Computed values

| Formula | Symmetry | Case | Theory | Remark | Result |
|---|---|---|---|---|---|
| ordered SnS$_{0.5}$Se$_{0.5}$ | R$\bar{3}$m | - | DFT-HSE06 | doubtful: the step to a band edge, which was taken from another method's bands, may not hold here | calculated bandgap 0.00 eV |
| In6AlP5As2 | R3m | +1.5% biaxial strain in the (0001) plane | GFN1-xTB (tight binding) | - | volume 26.4 Å^3/atom |
| MgGa2GeN4 | I-4 | - | DFT-PBE | - | calculated direct band gap 2.003 eV |
| Be$_{2}$CaAs$_{2}$ | P$\bar{3}$m1 | +2% uniaxial deformation along [0001] | DFT-PBEsol | - | strain energy E$_{s}$ 2.781 meV/atom; axial stress under uniaxial loading (tensile positive) 2.637 GPa |